Q: What does r²SCAN give for a native N interstitial (Nᵢ) in c-boron nitride (lowest-energy structure taken separately for each charge) (remark: not checked against measurements)?
A: The lowest principal value of the elastic dipole (positive if it expands the crystal) (charge +1, Fermi level at the valence band top) is 18.2 eV, the middle principal value of the elastic dipole (positive if it expands the crystal) (charge +1, Fermi level at the valence band top) is 18.2 eV and the highest principal value of the elastic dipole (positive if it expands the crystal) (charge +1, Fermi level at the valence band top) is 41.1 eV.

Q: What does HSE give for interstitial Ru in monoclinic ZrO2 [P21/c] (in the lowest form on its migration path) (remark: a rival form or path lies close; the supercell may bias an open shell's anisotropy; not checked against measurements)?
A: The lowest principal value of the elastic dipole (positive if it expands the crystal) (charge +1, Fermi level at the valence band top) is 3.9 eV, the middle principal value of the elastic dipole (positive if it expands the crystal) (charge +1, Fermi level at the valence band top) is 11.0 eV and the highest principal value of the elastic dipole (positive if it expands the crystal) (charge +1, Fermi level at the valence band top) is 16.3 eV.

Task: estimate the DD-r²SCAN result for N on O's site in monoclinic HfO2 [P21/c] (in its lowest form at each charge) (remark: the supercell may bias an open shell's anisotropy; not checked against measurements).
Answer: lowest principal value of the elastic dipole (positive if it expands the crystal) (charge +4, Fermi level at the valence band top) 2.1 eV, middle principal value of the elastic dipole (positive if it expands the crystal) (charge +4, Fermi level at the valence band top) 13.4 eV and highest principal value of the elastic dipole (positive if it expands the crystal) (charge +4, Fermi level at the valence band top) 17.6 eV

Q: What does r²SCAN give for a N interstitial (Nᵢ) in cubic boron arsenide [F4̄3m, #216] (in the lowest-energy configuration along its migration path) (remark: a rival form or path lies close; not checked against measurements)?
A: The lowest principal value of the elastic dipole (positive if it expands the crystal) (charge -1, Fermi level at the valence band top) is 0.5 eV, the middle principal value of the elastic dipole (positive if it expands the crystal) (charge -1, Fermi level at the valence band top) is 3.2 eV and the highest principal value of the elastic dipole (positive if it expands the crystal) (charge -1, Fermi level at the valence band top) is 28.1 eV.

Q: What does HSE give for a La interstitial (Laᵢ) in 4H-silicon carbide (in the lowest-energy configuration along its migration path) (remark: not checked against measurements)?
A: The lowest principal value of the elastic dipole (positive if it expands the crystal) (charge +3, Fermi level at the valence band top) is 19.9 eV, the middle principal value of the elastic dipole (positive if it expands the crystal) (charge +3, Fermi level at the valence band top) is 45.4 eV and the highest principal value of the elastic dipole (positive if it expands the crystal) (charge +3, Fermi level at the valence band top) is 47.7 eV.

Task: estimate the HSE result for a C–H defect pair (C_{Si}–Hᵢ) in beta-silicon nitride [P6₃/m, #176] (lowest-energy structure taken separately for each charge) (remark: not checked against measurements).
Answer: lowest principal value of the elastic dipole (positive if it expands the crystal) (charge +1, Fermi level at the valence band top) -16.9 eV, middle principal value of the elastic dipole (positive if it expands the crystal) (charge +1, Fermi level at the valence band top) -6.5 eV and highest principal value of the elastic dipole (positive if it expands the crystal) (charge +1, Fermi level at the valence band top) 7.6 eV

Task: estimate the r²SCAN result for an As interstitial (Asᵢ) in quartz (silica) [P3₂21, #154] (in the lowest-energy configuration along its migration path) (remark: a rival form or path lies close; depends on the cell's size; not checked against measurements).
Answer: lowest principal value of the elastic dipole (positive if it expands the crystal) (charge -1, Fermi level at the valence band top) 1.9 eV, middle principal value of the elastic dipole (positive if it expands the crystal) (charge -1, Fermi level at the valence band top) 11.9 eV and highest principal value of the elastic dipole (positive if it expands the crystal) (charge -1, Fermi level at the valence band top) 16.1 eV

Task: estimate the DD-r²SCAN result for Co on Ga's site in beta-Ga2O3 [C2/m] (in its lowest form at each charge) (remark: the supercell may bias an open shell's anisotropy; not checked against measurements).
Answer: lowest principal value of the elastic dipole (positive if it expands the crystal) (charge +1, Fermi level at the valence band top) -6.5 eV, middle principal value of the elastic dipole (positive if it expands the crystal) (charge +1, Fermi level at the valence band top) -5.9 eV and highest principal value of the elastic dipole (positive if it expands the crystal) (charge +1, Fermi level at the valence band top) -4.4 eV

Task: estimate the r²SCAN result for a Fe substitutional on Mg (Fe_{Mg}) in cubic MgO (magnesium oxide) [Fm3̄m, #225] (lowest-energy structure taken separately for each charge) (remark: the supercell may bias an open shell's anisotropy; not checked against measurements).
Answer: lowest principal value of the elastic dipole (positive if it expands the crystal) (charge 0) 0.2 eV, middle principal value of the elastic dipole (positive if it expands the crystal) (charge 0) 2.6 eV and highest principal value of the elastic dipole (positive if it expands the crystal) (charge 0) 2.6 eV

Task: estimate the r²SCAN result for O on Ge's site in diamond-cubic Ge [Fd-3m] (in its lowest form at each charge).
Answer: lowest principal value of the elastic dipole (positive if it expands the crystal) (charge 0) -10.4 eV, middle principal value of the elastic dipole (positive if it expands the crystal) (charge 0) -10.4 eV and highest principal value of the elastic dipole (positive if it expands the crystal) (charge 0) 3.9 eV

Q: What does GGA-PBEsol give for a H interstitial (Hᵢ) in zircon-type ZrSiO₄ (in the lowest-energy configuration along its migration path) (remark: not checked against measurements)?
A: The lowest principal value of the elastic dipole (positive if it expands the crystal) (charge +1, Fermi level at the valence band top) is -1.0 eV, the middle principal value of the elastic dipole (positive if it expands the crystal) (charge +1, Fermi level at the valence band top) is 2.2 eV and the highest principal value of the elastic dipole (positive if it expands the crystal) (charge +1, Fermi level at the valence band top) is 4.8 eV.

Task: estimate the GGA-PBEsol result for Li on Ta's site in theta-TaN [P-6m2] (remark: not checked against measurements).
Answer: lowest principal value of the elastic dipole (positive if it expands the crystal) -15.4 eV, middle principal value of the elastic dipole (positive if it expands the crystal) -1.4 eV and highest principal value of the elastic dipole (positive if it expands the crystal) -1.4 eV

Task: estimate the HSE result for an aluminum–nitrogen divacancy (Vac_{Al}–Vac_{N}) in wurtzite aluminum nitride [P6₃mc, #186] (lowest-energy structure taken separately for each charge) (remark: not checked against measurements).
Answer: lowest principal value of the elastic dipole (positive if it expands the crystal) (charge -1, Fermi level at the valence band top) -2.2 eV, middle principal value of the elastic dipole (positive if it expands the crystal) (charge -1, Fermi level at the valence band top) 10.7 eV and highest principal value of the elastic dipole (positive if it expands the crystal) (charge -1, Fermi level at the valence band top) 11.0 eV

Q: What does HSE give for interstitial Ir in diamond cubic Si [Fd-3m] (in its lowest form at each charge) (remark: the spin is unsure)?
A: The lowest principal value of the elastic dipole (positive if it expands the crystal) (charge +1, Fermi level at the valence band top) is 3.7 eV, the middle principal value of the elastic dipole (positive if it expands the crystal) (charge +1, Fermi level at the valence band top) is 6.9 eV and the highest principal value of the elastic dipole (positive if it expands the crystal) (charge +1, Fermi level at the valence band top) is 14.4 eV.

Task: estimate the HSE result for an O–vacancy defect pair (O_{N}–Vac_{Ga}) in wurtzite gallium nitride (lowest-energy structure taken separately for each charge) (remark: not checked against measurements).
Answer: lowest principal value of the elastic dipole (positive if it expands the crystal) (charge -1, Fermi level at the valence band top) 0.2 eV, middle principal value of the elastic dipole (positive if it expands the crystal) (charge -1, Fermi level at the valence band top) 3.5 eV and highest principal value of the elastic dipole (positive if it expands the crystal) (charge -1, Fermi level at the valence band top) 4.5 eV

Q: What does GGA-PBEsol give for a substitutional vanadium impurity neighboring a Cu vacancy in cubic Cu (copper) [Fm3̄m, #225] (in the lowest-energy configuration along its migration path) (remark: this method missed its lab check)?
A: The lowest principal value of the elastic dipole (positive if it expands the crystal) is -1.4 eV, the middle principal value of the elastic dipole (positive if it expands the crystal) is -1.4 eV and the highest principal value of the elastic dipole (positive if it expands the crystal) is -0.9 eV.

Task: estimate the HSE result for an O vacancy defect (Vac_{O}) in bromellite (beryllium oxide) (lowest-energy structure taken separately for each charge) (remark: not checked against measurements).
Answer: lowest principal value of the elastic dipole (positive if it expands the crystal) (charge +1, Fermi level at the valence band top) 0.5 eV, middle principal value of the elastic dipole (positive if it expands the crystal) (charge +1, Fermi level at the valence band top) 0.5 eV and highest principal value of the elastic dipole (positive if it expands the crystal) (charge +1, Fermi level at the valence band top) 6.2 eV

Task: estimate the r²SCAN result for a Pt substitutional on Hf (Pt_{Hf}) in monoclinic HfZrO₄ (HZO) [Pc, #7] (alloy with ordered site occupancies, energetically preferred defect structure taken separately for each charge) (remark: not checked against measurements).
Answer: lowest principal value of the elastic dipole (positive if it expands the crystal) (charge 0) -2.8 eV, middle principal value of the elastic dipole (positive if it expands the crystal) (charge 0) 1.9 eV and highest principal value of the elastic dipole (positive if it expands the crystal) (charge 0) 8.5 eV

Task: estimate the RPBE result for a Cu–vacancy defect pair (Cu_{Co}–Vac_{Co}) in fluorite-type cobalt disilicide [Fm3̄m, #225] (in the lowest-energy configuration along its migration path) (remark: a rival form or path lies close; not checked against measurements).
Answer: lowest principal value of the elastic dipole (positive if it expands the crystal) -2.4 eV, middle principal value of the elastic dipole (positive if it expands the crystal) -1.2 eV and highest principal value of the elastic dipole (positive if it expands the crystal) -0.6 eV

Q: What does DD-r²SCAN give for a Ti substitutional on In (Ti_{In}) in zinc-blende indium phosphide (lowest-energy structure taken separately for each charge)?
A: The lowest principal value of the elastic dipole (positive if it expands the crystal) (charge 0) is -2.8 eV, the middle principal value of the elastic dipole (positive if it expands the crystal) (charge 0) is -2.8 eV and the highest principal value of the elastic dipole (positive if it expands the crystal) (charge 0) is -1.6 eV.

Task: estimate the GGA-PBEsol result for a H interstitial (Hᵢ) in cubic ZnTe (zinc telluride) [F4̄3m, #216] (in the lowest-energy configuration along its migration path) (remark: a rival form or path lies close; not checked against measurements).
Answer: lowest principal value of the elastic dipole (positive if it expands the crystal) (charge +1, Fermi level at the valence band top) 5.0 eV, middle principal value of the elastic dipole (positive if it expands the crystal) (charge +1, Fermi level at the valence band top) 5.0 eV and highest principal value of the elastic dipole (positive if it expands the crystal) (charge +1, Fermi level at the valence band top) 6.5 eV

Task: estimate the r²SCAN result for a C–H defect pair (C_{As}–Hᵢ) in ZB gallium arsenide (lowest-energy structure taken separately for each charge).
Answer: lowest principal value of the elastic dipole (positive if it expands the crystal) (charge 0) -7.7 eV, middle principal value of the elastic dipole (positive if it expands the crystal) (charge 0) -7.7 eV and highest principal value of the elastic dipole (positive if it expands the crystal) (charge 0) -0.2 eV

Task: estimate the r²SCAN result for a Ga interstitial (Gaᵢ) in corundum (alumina) (in the lowest-energy configuration along its migration path) (remark: a rival form or path lies close; not checked against measurements).
Answer: lowest principal value of the elastic dipole (positive if it expands the crystal) (charge +1, Fermi level at the valence band top) 27.8 eV, middle principal value of the elastic dipole (positive if it expands the crystal) (charge +1, Fermi level at the valence band top) 27.8 eV and highest principal value of the elastic dipole (positive if it expands the crystal) (charge +1, Fermi level at the valence band top) 51.4 eV

Q: What does r²SCAN give for an O vacancy defect (Vac_{O}) in alpha-quartz germanium dioxide [P3₁21, #152] (lowest-energy structure taken separately for each charge) (remark: not checked against measurements)?
A: The lowest principal value of the elastic dipole (positive if it expands the crystal) (charge 0) is -6.2 eV, the middle principal value of the elastic dipole (positive if it expands the crystal) (charge 0) is -1.7 eV and the highest principal value of the elastic dipole (positive if it expands the crystal) (charge 0) is 0.4 eV.